Calculated properties

compound	system	theory	remark	Δ$_r$E for separately adsorbed species [eV]
AlClI$_2$* → AlI$_2$* + Cl* on the Al-terminated Ni$_2$Al$_3$(10-11) surface	-	RPBE//rev-vdW-DF2	this method puts whole depositions too far uphill	-0.06
the reaction BHF* → BF* + H* on Ir(100)	-	RPBE//rev-vdW-DF2	not checked against measurements	-1.68
the reaction CHCHCCHCHCHO* → CHCHCCHCHCO* + H* on Rh(100)	-	r2SCAN+rVV10//rev-vdW-DF2	not checked against measurements	-0.46
surface reaction HCOOH(ads) → CHOH(ads) + O(ads) on Mo(110) precovered with 2.3 ethylcyclopentadienyl groups per nm²	1.75 nm² cell	RPBE//rev-vdW-DF2	not checked against measurements	-0.49